Simulation summary

At the r2SCAN+rVV10 level, a 2-atom W cluster on α-cristobalite SiO2(101) with 4.9 Cl per nm² (remark: this method missed its lab check; reactions weren't searched for, so a lower one may exist) shows a ΔE (surface-bond-breaking vs lowest-energy intact configuration) of -2.43 eV.
At the r2SCAN+rVV10 level, a 3-atom Ta cluster on TiN(111), with a full layer of O in the places of the next N (remark: an idealized termination; this method missed its lab check; reactions weren't searched for, so a lower one may exist) shows a ΔE (surface-bond-breaking vs lowest-energy intact configuration) of -3.65 eV.
At the r2SCAN+rVV10 level, a 3-atom Bi cluster on Si(100)-(2×1), with one H on each dimer atom (remark: this method missed its lab check; reactions weren't searched for, so a lower one may exist) shows a ΔE (surface-bond-breaking vs lowest-energy intact configuration) of -0.56 eV.
According to r2SCAN+rVV10, 4-atom Ta cluster on the Al(111) surface (remark: this method missed its lab check; reactions weren't searched for, so a lower one may exist) has a ΔE (surface-bond-breaking vs lowest-energy intact configuration) of -0.37 eV.